WO2 (space group I41md) by r2SCAN -> calculated SOC-corrected band gap 0.00 eV
cubic Ra2LuAsO6 (space group Fm-3m, No. 225) by HSE06 -> calculated SOC-corrected band gap 4.41 eV, calculated minimum vertical band gap in the presence of SOC 4.43 eV
KLiPuSe3 (space group Cmcm) by r²SCAN+rVV10 -> calculated SOC-corrected band gap 0.31 eV
monoclinic DyBiBr6 (space group C2, No. 5) by HSE06 (remark: 4f levels left out) -> calculated SOC-corrected band gap 3.24 eV, calculated minimum vertical band gap in the presence of SOC 3.32 eV
trigonal TlPbTmCl6 (space group P-31c, No. 163) by HSE06 (remark: 4f levels left out) -> calculated SOC-corrected band gap 4.24 eV, calculated minimum vertical band gap in the presence of SOC 4.27 eV
monoclinic Ba3PuO6 (space group P2_1/c, No. 14) by r2SCAN -> calculated SOC-corrected band gap 1.30 eV
Tl2HgPuSe4 (space group P2/m) by r²SCAN+rVV10 -> calculated SOC-corrected band gap 0.12 eV
Cd0.5Zn0.5SnAs2 (space group I-42d), random alloy by HSE06 -> calculated SOC-corrected band gap 0.41 eV, calculated bowing parameter b of the energy gap 0.10 eV
monoclinic Na3Tm2BiS6 (space group C2/m, No. 12) by HSE06 (remark: 4f levels left out) -> calculated SOC-corrected band gap 3.12 eV, calculated minimum vertical band gap in the presence of SOC 3.13 eV
tetragonal Cu6TaVS8 (space group P-4m2, No. 115) by GW (G0W0 from r²SCAN) -> calculated SOC-corrected band gap 2.17 eV
monoclinic Na3Pm2BiTe6 (space group C2/m, No. 12) by HSE06 (remark: 4f levels left out) -> calculated SOC-corrected band gap 1.80 eV, calculated minimum vertical band gap in the presence of SOC 1.84 eV
half-Heusler HfRhSb by GW (G0W0 from r²SCAN) -> calculated SOC-corrected band gap 1.36 eV
tetragonal Cs2BaNp2S7 (space group I4/mmm, No. 139) by r²SCAN+rVV10 -> calculated SOC-corrected band gap 0.41 eV
monoclinic Tl3ErI6 (space group C2, No. 5) by HSE06 (remark: 4f levels left out) -> calculated SOC-corrected band gap 2.85 eV, calculated minimum vertical band gap in the presence of SOC 3.05 eV
tetragonal DyBi2O4I (space group P4/mmm, No. 123) by HSE06 (remark: 4f levels left out) -> calculated SOC-corrected band gap 1.75 eV, calculated minimum vertical band gap in the presence of SOC 2.00 eV
monoclinic TbBiI6 (space group C2, No. 5) by r²SCAN+rVV10 (remark: 4f levels left out) -> calculated SOC-corrected band gap 2.03 eV, calculated minimum vertical band gap in the presence of SOC 2.09 eV
Ba0.312Sr2.688GeO (space group Pnma, No. 62), substitutionally disordered alloy by HSE06 -> calculated SOC-corrected band gap 0.65 eV, calculated bowing parameter b of the energy gap 0.35 eV
monoclinic NaIrCl6 (space group C2/c, No. 15) by r²SCAN+rVV10 -> calculated SOC-corrected band gap 0.23 eV
MgxSn1−xO (x = 0.754) (space group Fm-3m, No. 225), substitutionally disordered alloy by HSE06 (remark: The cell didn't keep the structure that is given, since its atoms moved up to 1.7 Å from their sites and it was strained by 6%, so its values are those of a distorted form) -> calculated SOC-corrected band gap 1.26 eV
orthorhombic CsIrWO6 (space group Imma, No. 74) by r2SCAN -> calculated SOC-corrected band gap 0.06 eV
Li3HoBi2S6 (space group C2/m) by HSE06 (remark: 4f levels left out) -> calculated SOC-corrected band gap 1.95 eV, calculated minimum vertical band gap in the presence of SOC 2.31 eV
triclinic KIr(HF2)F4 (space group P1, No. 1) by r2SCAN -> calculated SOC-corrected band gap 0.85 eV
Li4Tb3BiSe8 (space group R-3m) by r2SCAN (remark: 4f levels left out) -> calculated SOC-corrected band gap 1.89 eV
monoclinic CaY2IrO6 (space group P2_1/c, No. 14) by r2SCAN -> calculated SOC-corrected band gap 0.45 eV
trigonal VFeSb (space group P-3m1, No. 164) by r2SCAN -> calculated SOC-corrected band gap 0.00 eV
trigonal Ba3NpHf2O9 (space group P-3m1, No. 164) by r2SCAN -> calculated SOC-corrected band gap 1.64 eV
orthorhombic PbErCuSe3 (space group Pnma, No. 62) by HSE06 (remark: 4f levels left out) -> calculated SOC-corrected band gap 1.60 eV, calculated minimum vertical band gap in the presence of SOC 1.86 eV
pyrite-type PtP2 (space group Pa-3) by GW (G0W0 from r²SCAN) -> calculated SOC-corrected band gap 1.49 eV
monoclinic PbNpBr6 (space group C2/m, No. 12) by r²SCAN+rVV10 -> calculated SOC-corrected band gap 1.23 eV
monoclinic Tl3DyBi2S6 (space group C2/m, No. 12) by HSE06 (remark: 4f levels left out) -> calculated SOC-corrected band gap 1.16 eV, calculated minimum vertical band gap in the presence of SOC 1.58 eV
K2Ir(IO3)6 (space group R-3) by r2SCAN -> calculated SOC-corrected band gap 0.62 eV
monoclinic Tl3La2HoTe6 (space group C2/m, No. 12) by HSE06 (remark: 4f levels left out) -> calculated SOC-corrected band gap 1.09 eV, calculated minimum vertical band gap in the presence of SOC 1.67 eV